Crystal  Space group  Case  Method  Remark  Result
Ca2NiPtP2  Pmc21  interstitial Co  DFT (r2SCAN)  with one Ni atom pushed out of its site  change in cell volume induced by one extra cobalt atom 3.2 Å3
Hg2SnSiP4  I-4  Co interstitial defect  DFT (r2SCAN)  -  change in cell volume induced by one extra cobalt atom 15.1 Å3; change in total magnetic moment of the cell on adding one Co atom 1.13 Bohr magnetons
Ba2CaO3  P-3m1  Co interstitial defect  DFT (r2SCAN)  -  change in cell volume induced by one extra cobalt atom 30.4 Å3; change in total magnetic moment of the cell on adding one Co atom 1.78 Bohr magnetons
HgCd3Te4  I-42m  Co interstitial defect  r²SCAN+rVV10  -  change in cell volume induced by one extra cobalt atom 20.8 Å3; change in total magnetic moment of the cell on adding one Co atom 1.95 Bohr magnetons
CuGa5O8  F-43m  Co interstitial defect  DFT (r2SCAN)  -  change in cell volume induced by one extra cobalt atom 16.0 Å3; change in total magnetic moment of the cell on adding one Co atom 2.76 Bohr magnetons
Fe5GeB2  I4/mcm  Co interstitial defect  DFT (r2SCAN)  -  change in cell volume induced by one extra cobalt atom 14.6 Å3; change in total magnetic moment of the cell on adding one Co atom 1.07 Bohr magnetons
Cd3Se2S  Cc  Co interstitial defect  r²SCAN+rVV10  -  change in cell volume induced by one extra cobalt atom 16.2 Å3; change in total magnetic moment of the cell on adding one Co atom 2.01 Bohr magnetons
MgAl6O10  Cm  interstitial Co  DFT (r2SCAN)  -  change in cell volume induced by one extra cobalt atom 12.2 Å3; change in total magnetic moment of the cell on adding one Co atom 2.02 Bohr magnetons